Simulation summary

formula; space group; system; theory; result
GeSiB2As4O13; P1; -; HSE06; calculated energy band gap 5.82 eV
Y2ThSi12O4; R-3m, No. 166; temperature: 300; Boltzmann equation in r2SCAN; "mean κ_lat at T = 300 K obtained by solving the phonon Boltzmann equation with r2SCAN force constants 18.53 W/m·K; smallest principal value of the lattice thermal conductivity tensor at 300 K calculated with the r²SCAN functional 7.45 W/m·K; lattice thermal conductivity anisotropy κ_max/κ_min at 300 K (r2SCAN) 3.2; mean phonon Γ/ω (r2SCAN, 300 K) 0.9 %; fraction of the phonon thermal conductivity carried by interband tunneling at 300 K (r2SCAN BTE) 2.05 %"
LaRhSi; P213, No. 198; spin-orbit: if heavy; r2SCAN; "logarithmic average phonon frequency ω_log in r2SCAN, including any spin-orbit correction 11.9 meV; r2SCAN λ⟨ω²⟩ with spin-orbit correction where applied 106 meV²"
Be6SiO8; Pnma, No. 62; -; r2SCAN; "mass density 3.06 g/cc; energy relative to the most stable decomposition products 47 meV atom⁻¹; cohesive energy of the solid 6.29 eV per atom"
Cr3C2N(20-21) slab; P-62m, No. 189; spin polarization neglected; r2SCAN; WF 3.93 eV
CaLaSe2; P4/mmm; start: r²SCAN; G0W0@r2SCAN; "quasiparticle renormalization factor Z at E_F from G₀W₀ on top of r²SCAN 0.66; reduction in band dispersion at E_F by G₀W₀ corrections to r²SCAN -55 %; G0W0 occupied bandwidth (r2SCAN starting point) 1.72 eV"
Cu2(BF4)F3; P-1, No. 2; -; r2SCAN+U+rVV10; bulk modulus K 37 GPa
Hf3Rh2Pd5Ag10; P4/mmm, No. 123; -; r2SCAN; volume per atom 16.4 Å³/atom